{"formula": "B2 TiRu", "sg": "Pm-3m", "xc": "GW (G0W0 from PBEsol)", "theoretical band gap [eV]": 0.00, "experimental value": "band gap 0 eV (B2, a metal, no gap)"}
{"formula": "Al2Br4ClI", "sg": "P1", "xc": "HSE06+D3(BJ)", "theoretical band gap [eV]": 4.14}
{"formula": "BaRh2Sn", "sg": "R-3m", "case": "+1.5% uniaxial strain along [0001]", "xc": "HSE12s", "theoretical band gap [eV]": 0.00}
{"formula": "O8PbSiSn2", "sg": "Imm2", "xc": "GW (G0W0 from r2SCAN)", "theoretical band gap [eV]": 1.99}